Calculated properties

RPBE//r²SCAN+rVV10 predicts that initially bare 4H-SiC(11-20), after adsorbing 1.9 H per nm² (1.07 nm² cell) (remark: r2SCAN+rVV10 missed its lab check on level shifts) has a vacuum potential energy step change from the unmodified surface, relative to the deep-slab potential of -0.15 eV. RPBE//r²SCAN+rVV10 predicts that GaN(0001):F (3 F per 4 top Ga) + 1.9 HF nm⁻² (A = 1.05 nm² per surface cell) (remark: a rebuilt layer, which a real surface needn't reach; the polar slab has an unscreened field) has a vacuum potential energy step change from the unmodified surface, relative to the deep-slab potential of -0.73 eV. rev-vdW-DF2//r²SCAN+rVV10 gives a-Si₃N₄ with F and NH in a rearranged structure, after HF adsorption at 1.7 per nm² (A = 1.16 nm² per surface cell) (remark: a rebuilt layer, which a real surface needn't reach; one patch of a glass that a learned potential made) a vacuum potential energy step change from the unmodified surface, relative to the deep-slab potential of -0.36 eV. rev-vdW-DF2//r²SCAN+rVV10 predicts that initially clean rutile SnO₂(110) with 0.8 adsorbed HF molecules per nm² (A = 1.29 nm² per surface cell) (remark: sensitive to the slab's thickness) has a vacuum potential energy step change from the unmodified surface, relative to the deep-slab potential of 0.04 eV.